GGA-PBEsol run on Ni5Pt4Fe3 (P2/m), neutral Fe on the Ni site (Fe_Ni) (next to 4 Fe, 6 Ni and 2 Pt), 24 atoms per supercell finished: electronic density of states near the Fermi level (within about 0.4 eV) = 0.903 states/eV per atom, degree of spin polarisation around E_F = -44.62 %, total magnetization of the cell = 29.76 μB, largest atomic spin magnetic moment = 3.027 μB
RPBE run on SnSi3C2Ge2 (Pm) finished: electronic density of states near the Fermi level (within about 0.4 eV) = 0.191 states/eV per atom
GGA-PBE run on GeSb2Te4 (GST-124) (R-3m), neutral Te vacancy defect (Vac_Te) (next to 3 Ge and 3 Te), 28 atoms per supercell finished: electronic density of states near the Fermi level (within about 0.4 eV) = 0.511 states/eV per atom
r²SCAN run on NbTi2Hf2N5 (R3m), substitutional Zr impurity at the Hf site (Zr_Hf) (site 1 of 2), dopant: Zr, 16.7% finished: electronic density of states near the Fermi level (within about 0.4 eV) = 0.369 states/eV per atom